DFT-HSE06 predicts that ZnY2Se4 spinel has a calculated electronic band gap of 1.1 eV.

DFT-HSE06 gives AgBa4LiNa2Te4F4 [P222] a calculated electronic band gap of 3.3 eV.

DFT-r2SCAN gives Zr8Lu7N16 [Cmcm] a calculated electronic band gap of 0.0 eV.

DFT-HSE06 predicts that Ca3O5C [I4/mcm] has a calculated electronic band gap of 6.6 eV.

HSE06+D3 predicts that (NH4)2ThW6(S2)6(S6)S2Br14 [R-3] has a calculated electronic band gap of 3.1 eV.

DFT-HSE06 gives GeSeCl2 [Pna21] a calculated electronic band gap of 4.1 eV.

r2SCAN+rVV10 gives Mg3Se2S [Cmc21] a calculated electronic band gap of 3.5 eV.

r2SCAN+U predicts that Ni31MnO32 [P2/m] has a calculated electronic band gap of 2.7 eV.